First-principles data

reaction Ni(CH3CH(CH2)CH3)Cl* → Ni(CH3C(CH2)CH3)Cl* + H* on Al/Ni-terminated NiAl(110) by RPBE//rev-vdW-DF2 (remark: the barrier may be too low, as DFT didn't follow the whole path) -> energy barrier for the surface reaction from the adsorbed initial state 0.51 eV
elementary step *H2O2 → 2 *OH on Rh(111) in the presence of 6.0 preadsorbed CH3C species per nm², 1.01 nm² cell by rev-vdW-DF2 (remark: this method missed its lab check on clean surfaces' barriers) -> energy barrier for the surface reaction from the adsorbed initial state 0.12 eV, Ea of the reverse step, with the products adsorbed apart as the reference 2.53 eV
I atom transfer from adsorbed SiH3I to the Si-terminated (112) surface of tetragonal WSi2, leaving SiH3* by RPBE//rev-vdW-DF2 (remark: the reactant is unbound in this method, so this means little) -> energy barrier for the surface reaction from the adsorbed initial state 0.22 eV
scission of surface-bound Mo(PF2)2(PF3)2 into surface-bound Mo(PF2)(PF3)2 and PF2 on Mo(110) by rev-vdW-DF2 (remark: this method missed its lab check; an earlier saddle may be higher) -> energy barrier for the surface reaction from the adsorbed initial state 0.60 eV
the reaction CN* → C* + N* on Ir(111) precovered with 7.8 CH per nm², 1.03 nm² cell by RPBE//rev-vdW-DF2 (remark: the barrier may be too high, as the path starts above the reactants' lowest state) -> energy barrier for the surface reaction from the adsorbed initial state 3.40 eV, Ea of the reverse step, with the products adsorbed apart as the reference 1.93 eV, change in apparent activation energy relative to the clean surface, both measured from the gas phase 1.58 eV
O2(ads) → 2 O(ads) on Pt(111) by rev-vdW-DF2 (remark: this method missed its lab check) -> energy barrier for the surface reaction from the adsorbed initial state 0.33 eV, ETS − E(gas-phase reactant) -0.53 eV
CHCHC(a) → CHC(a) + CH(a) at the Al-terminated RuAl(100) surface by r2SCAN+rVV10//rev-vdW-DF2 (remark: the same calculation in rev-vdW-DF2 missed its lab check) -> energy barrier for the surface reaction from the adsorbed initial state 1.67 eV
elementary step *SiCl2N(C(CH3)(NCH(CH3)2))(CH(CH3)2) → *SiClN(C(CH3)(NCH(CH3)2))(CH(CH3)2) + *Cl on the Ni/Si termination of NiSi(111) by rev-vdW-DF2 (remark: this method missed its lab check; the barrier may be too low, as DFT didn't follow the whole path) -> energy barrier for the surface reaction from the adsorbed initial state 0.34 eV
elementary step AlCl3* → AlCl2* + Cl* at the Al/Ir-terminated (110) surface of IrAl by rev-vdW-DF2 (remark: this method missed its lab check; the saddle is mainly another motion than the bond's breaking) -> energy barrier for the surface reaction from the adsorbed initial state 0.26 eV, ETS − E(gas-phase reactant) -1.82 eV
reaction Al(dmap)Cl* → Al(dmap)* + Cl* on Al-terminated θ-CuAl2(001), dmap: 1-dimethylamino-2-propoxide by optB88-vdW//rev-vdW-DF2 (remark: the same calculation in rev-vdW-DF2 missed its lab check; the surface itself rearranges; an earlier saddle may be higher) -> energy barrier for the surface reaction from the adsorbed initial state 0.44 eV
the reaction CH3CC* → CH2CC* + H* on Si-terminated hexagonal MoSi2(10-11) by r2SCAN+rVV10//rev-vdW-DF2 (remark: the same calculation in rev-vdW-DF2 missed its lab check) -> energy barrier for the surface reaction from the adsorbed initial state 1.49 eV
the reaction WH* → W* + H* on W(110) by r2SCAN+rVV10//rev-vdW-DF2 (remark: the same calculation in rev-vdW-DF2 missed its lab check) -> energy barrier for the surface reaction from the adsorbed initial state 0.08 eV
N(CH3)2* dissociation to CH3NCH2* + H* over Si-terminated HfSi(210) (lattice constants b < c < a) by RPBE//rev-vdW-DF2 -> energy barrier for the surface reaction from the adsorbed initial state 1.19 eV
reaction Cu(dmap)2* → Cu(CH3N(CH3)CH2C(CH3)O)(dmap)* + H* on Cu(111), dmap: 1-dimethylamino-2-propoxide by RPBE//rev-vdW-DF2 -> energy barrier for the surface reaction from the adsorbed initial state 0.95 eV, ETS − E(gas-phase reactant) 0.98 eV
bond scission step MoNI3* → MoI3* + N* on the Mo/N-terminated (001) facet of β-Mo2N by r2SCAN+rVV10//rev-vdW-DF2 (remark: the same calculation in rev-vdW-DF2 missed its lab check; the program warned about an electronic state; the barrier may be far too high, as the path may not begin at the reactant's lowest pose; only an estimate, as no saddle converged) -> energy barrier for the surface reaction from the adsorbed initial state 1.09 eV
the reaction CH3CHC* → CH2CHC* + H* on Ru(0001) by r2SCAN+rVV10//rev-vdW-DF2 (remark: the same calculation in rev-vdW-DF2 missed its lab check) -> energy barrier for the surface reaction from the adsorbed initial state 0.69 eV
reaction Al(CH3CH(CH3)O)(CH3)2* → Al(CH3CH(CH3)O)(CH3)* + CH3* on Al-terminated γ-TiAl(110) by rev-vdW-DF2 (remark: this method missed its lab check; the top lies below the separated reactants or products) -> energy barrier for the surface reaction from the adsorbed initial state 0.01 eV, ETS − E(gas-phase reactant) -1.89 eV
elementary step CNH* + * → CN* + H* on NiSi2(111) with Si termination by optB88-vdW//rev-vdW-DF2 (remark: the same calculation in rev-vdW-DF2 missed its lab check) -> energy barrier for the surface reaction from the adsorbed initial state 0.61 eV
the reaction cyclo[C(CH2CH3)CH2CH2CHCH]* → EtCpH* + H* on Co(0001), EtCpH: 1-ethylcyclopentadiene by r2SCAN+rVV10//rev-vdW-DF2 (remark: the same calculation in rev-vdW-DF2 missed its lab check) -> energy barrier for the surface reaction from the adsorbed initial state 0.34 eV
splitting of surface-bound Ta(NH)I4 into surface-bound TaI4 and NH on the nitrogen-terminated (10-11) face of the epsilon phase of TaN by RPBE//rev-vdW-DF2 -> energy barrier for the surface reaction from the adsorbed initial state 1.05 eV
SiCl* → Cl* + Si* on Si-terminated IrSi(011) (b < a < c setting) by optB88-vdW//rev-vdW-DF2 (remark: the same calculation in rev-vdW-DF2 missed its lab check; the saddle is mainly another motion than the bond's breaking) -> energy barrier for the surface reaction from the adsorbed initial state 0.36 eV
dissociation of adsorbed SiH2F2 into adsorbed SiHF2 and an adsorbed H atom on Si-terminated PtSi(011) (axes b < a < c) by rev-vdW-DF2 (remark: this method missed its lab check) -> energy barrier for the surface reaction from the adsorbed initial state 0.37 eV, ETS − E(gas-phase reactant) 0.13 eV
the reaction SiClF2* → SiF2* + Cl* on Si-terminated Mo5Si3(110) by optB88-vdW//rev-vdW-DF2 (remark: the same calculation in rev-vdW-DF2 missed its lab check) -> energy barrier for the surface reaction from the adsorbed initial state 0.34 eV
Al(CH3O)I(a) → AlI(a) + CH3O(a) at the Al-terminated Al3Ta(110) surface by rev-vdW-DF2 (remark: this method missed its lab check; the saddle has no imaginary mode on a rigid slab) -> energy barrier for the surface reaction from the adsorbed initial state 0.72 eV